According to SCAN, an ultrathin sheet of SnGeSSe (#11) (2 ML) has an electron affinity of 3.86 eV.
According to DFT (r2SCAN), the (010) surface of BaI2O6 (C2/c) (7.9 Å film) has an electron affinity of 2.91 eV.
At the DFT (PBEsol) level, a (010) slab of CuGeSiP3 (#8) (3.7 Å slab) shows an electron affinity of 4.48 eV.
At the hybrid DFT (HSE06) level, a (101) slab of BiAgF4 (#123) (6.5 Å slab) shows an electron affinity of 3.20 eV.
At the TASK level, a (100) slab of Mg2BaAs2 (#139) (12.9 Å slab) shows an electron affinity of 2.17 eV.
According to DFT (PBEsol), the (11-20) surface of RbCrSe2 (R-3m) (7.6 Å film) has an electron affinity of 3.14 eV.
According to DFT (r2SCAN), a thin film exposing the (100) face of TaMg2N3 (~10 Å slab cut parallel to {11-20} of the hexagonal parent structure, with Ca occupying the outermost Mg sites) has an electron affinity of 0.86 eV.
At the mTASK level, an ultrathin sheet of Al2Si2P3Br3 (#157) (2 ML) (remark: doubtful) shows an electron affinity of 3.13 eV.